reaction Ru(dmbd)(CO)3* → Ru(CO)3* + dmbd* on Ru(0001) precovered with 7.5 NH per nm², 1.59 nm² cell, dmbd: 2,3-dimethylbutadiene by harmonic transition-state theory on optB88-vdW//rev-vdW-DF2 (remark: the same calculation in rev-vdW-DF2 missed its lab check on clean surfaces' barriers; the layer has a lower arrangement that the search missed; a lower path may have been missed; only an estimate, as no saddle converged; may be too fast, as any rise to the separated fragments isn't counted) → log10(s_r) at 300 °C, with s_r the reactive sticking coefficient without blocking by the layer 0.0
IrCl(CO)3(ads) → Ir(CO)3(ads) + Cl(ads) on Ir(111) at a NH precoverage of 5.8 nm⁻², slab area 1.03 × 10⁻¹⁴ cm² per cell by harmonic transition-state theory on RPBE//rev-vdW-DF2 (remark: the saddle has no imaginary mode on a rigid slab; may be too fast, as any rise to the separated fragments isn't counted) → log10(s_r) at 300 °C, with s_r the reactive sticking coefficient without blocking by the layer -0.7
reaction Mo(CH2CHCH2)Cp(CO)2* → Mo(CH2CHCH2)(CO)2* + (Cp)* on Mo(321) precovered with 10.8 H per nm², slab area 1.67 × 10⁻¹⁴ cm² per cell by harmonic transition-state theory on RPBE//rev-vdW-DF2 (remark: the barrier may be too high, as the path starts above the reactants' lowest state; may be too fast, as any rise to the separated fragments isn't counted) → log10(s_r) at 300 °C, with s_r the reactive sticking coefficient without blocking by the layer -15.7
dissociation of adsorbed AlH(CH3)2 into Al(CH3)2* and H* on Al-terminated RuAl(100) bearing 11.2 CO per nm², slab area 1.07 × 10⁻¹⁴ cm² per cell by harmonic transition-state theory on RPBE//rev-vdW-DF2 (remark: the surface itself rearranges; the layer rearranges into a higher form than its reference, and a lower one may exist) → log10(s_r) at 300 °C, with s_r the reactive sticking coefficient without blocking by the layer -38.8